First-principles data

trigonal TaNbCAs [P-3m1, trigonal], Si_As defect, on 1 of 8 sublattice sites | r2SCAN+SOC | substitution energy E_sub 0.59 eV
orthorhombic NbWIr3Co3 [Amm2, orthorhombic], Rh_Ir defect (site 1 of 2), on 1 of 12 sublattice sites | r2SCAN | substitution energy E_sub 0.15 eV
4H-SnS2 [P63mc], B substituting for Sn, 1 in 8 | rev-vdW-DF2 (remark: doubtful: it includes the strain energy of another functional's geometry) | substitution energy E_sub 2.62 eV
Ba6IrPt2 [R-3], La substituting for Ba, 1 in 24 | MS-PBEl (remark: doubtful: it includes the strain energy of another functional's geometry) | substitution energy E_sub -0.60 eV
cubic KYRuH6 [F-43m, cubic], Ba_K defect, on 1 of 8 sublattice sites | MS-B86bl (remark: doubtful: it includes the strain energy of another functional's geometry) | substitution energy E_sub -0.22 eV
trigonal Zr6RuTe2 [P31m, trigonal], S_Te defect, on 1 of 6 sublattice sites | r2SCAN | substitution energy E_sub -0.63 eV
tetragonal Ni2CuAl3 [P4/mmm, tetragonal], Au_Cu defect, on 1 of 4 sublattice sites | PET-OMat-S (machine-learned potential) | substitution energy E_sub -0.02 eV
trigonal HfTiN [P3m1, trigonal], C_N defect, on 1 of 9 sublattice sites | AM05 (remark: doubtful: it includes the strain energy of another functional's geometry) | substitution energy E_sub 1.98 eV
Fe3Al [Fm-3m], Cu substituting for Fe (next to 8 Fe), 1 in 24 | PET-OMat-S (machine-learned potential) | substitution energy E_sub 0.62 eV
tetragonal ordered LaFeGe0.5Si0.5 [P4mm, tetragonal], Al_Si defect, on 1 of 4 sublattice sites | HSE06 (remark: doubtful: it includes the strain energy of another functional's geometry) | substitution energy E_sub 1.22 eV
monoclinic barium metatitanate [P2_1/m, monoclinic], Sc_Ba defect, on 1 of 6 sublattice sites | r2SCAN | substitution energy E_sub 0.39 eV
CdCN2 [R-3m], Ge substituting for C, 1 in 16 | r2SCAN+D3(BJ)-ATM | substitution energy E_sub 3.19 eV
tetragonal YPd5Ga [P4/mmm, tetragonal], Sn_Ga defect, on 1 of 4 sublattice sites | PBEsol | substitution energy E_sub 0.06 eV
monoclinic Y2C3N6 [C2/m, monoclinic], Se_N defect (site 3 of 3), on 1 of 18 sublattice sites | LDA (remark: doubtful: it includes the strain energy of another functional's geometry) | substitution energy E_sub 4.35 eV
wolframite indium orthotantalate [P2/c, monoclinic], Ca_In defect, on 1 of 4 sublattice sites | HSE06 (remark: doubtful: it includes the strain energy of another functional's geometry) | substitution energy E_sub -0.42 eV
Zr6CoSn2 [P-62m], Na substituting for Zr (13-fold site), 1 in 18 | r2SCAN+SOC (remark: doubtful: it includes the strain energy of another functional's geometry) | substitution energy E_sub 1.86 eV
tetragonal PtPd9Ag2 [P4/mmm, tetragonal], Zn_Ag defect, on 1 of 4 sublattice sites | r2SCAN | substitution energy E_sub -1.28 eV
orthorhombic LaPd4Ga [Cmmm, orthorhombic], Zn_Ga defect, on 1 of 6 sublattice sites | r2SCAN+SOC (remark: doubtful: it includes the strain energy of another functional's geometry) | substitution energy E_sub 0.47 eV
tetragonal SrMg6Sn2 [P4/mmm, tetragonal], Bi_Sn defect, on 1 of 8 sublattice sites | PBEsol | substitution energy E_sub 0.03 eV
C40 tungsten silicide, Tl_Si defect, on 1 of 18 sublattice sites | HSE06 (remark: doubtful: it includes the strain energy of another functional's geometry) | substitution energy E_sub 3.78 eV
trigonal ordered Cs0.5Rb0.5Te0.5Se0.5 [P3m1, trigonal], Sb_Te defect, on 1 of 9 sublattice sites | HSE06 | substitution energy E_sub 1.53 eV
hexagonal Ba3Al5 [P6_3/mmc, hexagonal], Ge_Al defect (3-fold site), on 1 of 20 sublattice sites | PBEsol | substitution energy E_sub -0.87 eV
BaRh3Ge2 [Imma], As substituting for Ge, 1 in 12 | r2SCAN | substitution energy E_sub -0.25 eV
cubic Nb3In [Pm-3n, cubic], Ag_In defect, on 1 of 8 sublattice sites | PBEsol | substitution energy E_sub 0.77 eV
monoclinic Sc6SiS5 [C2/m, monoclinic], Ge_Si defect, on 1 of 4 sublattice sites | LDA (remark: doubtful: it includes the strain energy of another functional's geometry) | substitution energy E_sub -0.24 eV
gamma-titanium monoaluminide, Si_Ti defect, on 1 of 16 sublattice sites | HSE06 | substitution energy E_sub 0.16 eV
monoclinic ordered Sc0.25In0.5Al0.25N [P2/m, monoclinic], C_N defect (next to 2 Al, 3 In and 1 Sc), on 1 of 16 sublattice sites | PBEsol | substitution energy E_sub 3.36 eV
cubic tantalum(II) oxide [Pm-3m, cubic], Sb_Ta defect, on 1 of 12 sublattice sites | LAK (remark: doubtful: it includes the strain energy of another functional's geometry) | substitution energy E_sub 4.10 eV
CdHgSSe [P3m1], I substituting for S (next to 4 Cd), 1 in 9 | PET-OMat-S+D3(BJ) (machine-learned potential) | substitution energy E_sub 0.26 eV
orthorhombic gallium orthovanadate [Cmcm, orthorhombic], Ge_Ga defect, on 1 of 6 sublattice sites | PBEsol | substitution energy E_sub 1.76 eV
orthorhombic Y2Pt3NiGe4 [C222, orthorhombic], Ga_Ge defect (site 2 of 3), on 1 of 12 sublattice sites | WC (remark: doubtful: it includes the strain energy of another functional's geometry) | substitution energy E_sub -0.28 eV
monoclinic hafnium triselenide [P2_1/m, monoclinic], Pb_Se defect (site 2 of 3), on 1 of 24 sublattice sites | r2SCAN+rVV10 | substitution energy E_sub 0.21 eV